Computed values

Formula & Symmetry & Case & measured & Theory & Remark & Result \\
\hline
Cd4SSe3 & P3m1 & neutral Cd vacancy (site 3 of 4), 32-atom cell & - & r²SCAN & - & mean radial shift ⟨Δr⟩ of the defect's first neighbours (negative if inward) -0.165 Å; maximum host-atom displacement 0.260 Å \\
SnGeC2 & - & neutral vacant germanium site (Va_{Ge}) in a sheet, simulation box of 32 atoms & - & GGA-PBEsol & - & max. atomic spin moment ms 0.334 μ_B \\
Hf2Sn2SeS7 & P1 & - & - & GGA-PBEsol & - & average bond length from Se to its 3 closest atoms 2.648 Å \\
α′-Ag3In & - & (111)-oriented surface, slab thickness = 7.2 Å & - & PET-OMat-S (machine-learned potential) & - & γ_surf 0.58 J m-2 \\
HfZrSi2 (hafnium zirconium silicide) & P2_1/m & - & - & GGA-PBE & - & formation energy -0.88 eV per atom \\
In3AsSb2 & I-4m2 & (100) surface, 6.8 Å film & - & WC & - & ionization energy 4.55 eV \\
CaMg4O5 (calcium magnesium oxide) & R-3m & - & - & GGA-PBEsol & - & Voigt–Reuss–Hill shear modulus 107.5 GPa; isotropic Young's modulus in the Voigt–Reuss–Hill (VRH) scheme 259.6 GPa; elastic stiffness c11 289.2 GPa; elastic stiffness c12 80.92 GPa \\
Pt-Cu compound PtCu5 & Cmmm & - & - & r²SCAN & - & density of states N(E) averaged over approximately EF ± 0.2 eV 0.292 states/eV per atom \\
Ca2Pd3Ge (calcium palladium germanide) & R-3m & neutral calcium antisite on the germanium site (Ca_{Ge}), pure-element reservoirs, 24-atom supercell & - & GGA-PBEsol & - & E_form 2.55 eV \\
Hg2SSe & P6_3mc & - & - & GGA-PBE & - & bulk modulus 46 GPa \\
Cs2ZrPAs & Immm & - & - & GGA-PBE & - & lattice parameter a 5.174 Å; lattice parameter b 5.330 Å; unit-cell edge length c 15.00 Å; ρ_calc 3.715 g cm⁻³; average distance from each atom to its closest neighbor 2.982 Å; smallest interatomic separation 2.587 Å \\
K2CaC2O6 & R-3m & Ba substituting for K, 1 in 8 & - & r²SCAN & doubtful & energy of substitution 1.02 eV \\
CoNiSi4 (cobalt nickel silicide) & Pmmn & neutral silicon antisite on the nickel site (Si_{Ni}), simulation box of 24 atoms & - & GGA-PBEsol & - & mean radial shift ⟨Δr⟩ of the defect's first neighbours (negative if inward) 0.092 Å; maximum host-atom displacement 0.097 Å \\
BaFe2HfO6 (barium iron hafnium oxide) & R3 & cobalt-for-iron substitution (Co_{Fe}) (6-fold site), substitution level 1/6 & - & RPBE & - & calculated HOMO-LUMO energy gap ΔEHL 0.000 eV \\
α-MoO3 & - & two-dimensional crystal, number of layers: 2 & MoO3 (Pnma): ionisation energy = 9.5 eV & GGA-PBEsol & - & ionization energy 8.11 eV \\
VSiC2 & R3m & - & - & GGA-PBEsol & - & density of states N(E) averaged over approximately EF ± 0.2 eV 0.525 states/eV per atom; average band velocity magnitude at EF 2.610 10⁵ m/s \\
B3N2P & Cm & (010)-oriented surface, slab thickness = 4.0 Å & - & GGA-PBE & - & average distance from each atom to its closest neighbor 1.469 Å; geometric slab thickness excluding atomic radii 3.534 Å; smallest interatomic separation 1.287 Å \\
Nb3VN4 & P-6m2 & (11-20) surface, 4.4 Å film & - & r²SCAN & - & density of states N(E) averaged over approximately EF ± 0.2 eV 0.661 states/eV per atom \\
InTe & Fm-3m & neutral In-on-Te antisite, 32-atom cell & - & GGA-PBEsol & - & density of states N(E) averaged over approximately EF ± 0.4 eV 0.394 states/eV per atom \\
rutile-type IrO2 & - & (100)-oriented surface, slab thickness = 6.7 Å & - & GGA-PBE & - & electron work function 6.17 eV \\
wurtzite ZnO & P63mc & (10-10) surface, 11.4 Å film & - & GGA-PBE & - & γ_surf 0.85 J m-2 \\
MoNbS4 (molybdenum niobium sulfide) & - & two-dimensional crystal & - & GGA-PBE & doubtful & density of states N(E) averaged over approximately EF ± 0.4 eV 0.456 states/eV per atom \\
InAlN2 & P3m1 & - & Al0.5In0.5N (alloy, wurtzite, P63mc): optical gap = 2.56 eV (film, sputtered on sapphire, degenerate n-type 10^20-10^21 cm-3, Burstein-Moss shifted) & HSE06@PBE & - & calculated E_gap 2.06 eV \\
MoSiC2 & P3m1 & (11-20)-oriented surface, slab thickness = 4.6 Å & - & DFT-LDA & doubtful: it includes the strain energy of another functional's geometry & γ_surf 2.26 J m-2 \\
rhombohedral Cr2S3 & R-3 & phosphorus-for-sulfur substitution (P_{S}), substitution level 1/18 & - & PET-OMat-S (machine-learned potential) & - & energy of substitution 1.21 eV \\
beta-Ga2O3 & C2/m & (100) surface, 18.2 Å film & - & rSCAN & - & ionization energy 7.49 eV \\
ScAl2As3 (scandium aluminum arsenide) & P-6m2 & lead-for-aluminum substitution (Pb_{Al}), x_Pb = 12.5% & - & GGA-PBEsol & - & density of states N(E) averaged over approximately EF ± 0.4 eV 0.344 states/eV per atom \\
V2O5 & - & (010) film, about 12 Å thick, with S for the outermost O & - & GGA-PBE & - & CBM depth below vacuum 5.58 eV \\
β-Si3N4 & - & neutral vacant nitrogen site (Va_{N}) (site 1 of 2), N-rich case, periodic cell with 28 atoms & - & GGA-PBE & doubtful: it includes the strain energy of another functional's geometry & E_form 5.27 eV \\
Ge2Si3C3Sn2 & Cm & - & - & GGA-PBEsol & - & density of states N(E) averaged over approximately EF ± 0.4 eV 0.095 states/eV per atom \\
h-MgO & P63/mmc & (11-20) surface, 5.2 Å film & MgO (Fm-3m): mean surface energy = 1 J/m² (298 K, in vacuum or inert gas) & LAK & doubtful: it includes the strain energy of another functional's geometry & γ_surf 1.38 J m-2 \\
Fe3Co4Ni5 & Pmmm & - & - & PET-OMat-S (machine-learned potential) & - & bulk modulus 182 GPa \\